First-principles data

compound  symmetry  case  functional  result
ordered Hf<sub>0.8</sub>Ti<sub>0.2</sub>Se<sub>2</sub>  -  2D sheet, in-plane ε<sub>xx</sub> = ε<sub>yy</sub> = +1%  r2SCAN  CBM depth below vacuum 5.36 eV
1T-hafnium disulfide  P-3m1  -2% uniaxial deformation along [1-100]  LDA  conduction-band effective mass 0.47 m0
trigonal Ga<sub>3</sub>Al<sub>2</sub>InN<sub>3</sub>P<sub>3</sub>  P31m  -  PBEsol  volume 15.8 Å³ per atom
monoclinic In<sub>5</sub>AlN<sub>3</sub>As<sub>3</sub>  Cm  +2.25% uniaxial deformation along [010]  PBE  volume 20.9 Å³ per atom